{"formula": "tetragonal Pd6TaSc", "sg": "P4/mmm", "case": "+1.5% strain applied along the [001] axis", "xc": "PW91", "remark": "doubtful", "average DOS within approximately ±0.2 eV of the Fermi level [states/eV per atom]": 0.238}
{"formula": "WMo2", "sg": "Fmmm", "xc": "PBE", "average DOS within approximately ±0.2 eV of the Fermi level [states/eV per atom]": 0.566, "mean magnitude of the group velocity on the Fermi surface [10⁵ m/s]": 7.457}
{"formula": "tetragonal SnCuO2", "sg": "P4mm", "xc": "PBE+D3", "average DOS within approximately ±0.2 eV of the Fermi level [states/eV per atom]": 0.428, "mean magnitude of the group velocity on the Fermi surface [10⁵ m/s]": 3.437}
{"formula": "rhombohedral AlPt", "sg": "R-3m", "xc": "PBEsol", "average DOS within approximately ±0.2 eV of the Fermi level [states/eV per atom]": 0.264, "mean magnitude of the group velocity on the Fermi surface [10⁵ m/s]": 9.763}
{"formula": "trigonal Zr2SSeTe2", "sg": "P3m1", "case": "+1% strain applied along the [1-100] axis", "xc": "PBE+D3(BJ)", "remark": "doubtful", "average DOS within approximately ±0.2 eV of the Fermi level [states/eV per atom]": 0.203}
{"formula": "B20 manganese silicide", "sg": "P213", "measured": "ordered moment = 0.4 μB (B20, for Mn, approximate, helical ordered state)", "xc": "LDA", "average DOS within approximately ±0.2 eV of the Fermi level [states/eV per atom]": 0.898, "spin polarization ratio near the Fermi energy [%]": -18.05, "maximum local spin moment [μ_B]": 0.755}
{"formula": "monoclinic NiPtGeSi", "sg": "Pm", "xc": "LDA", "average DOS within approximately ±0.2 eV of the Fermi level [states/eV per atom]": 0.322}
{"formula": "InGaAsBi", "sg": "Pmm2", "case": "-1.2% biaxial strain in the (100) plane", "xc": "LDA", "remark": "doubtful", "average DOS within approximately ±0.2 eV of the Fermi level [states/eV per atom]": 0.090}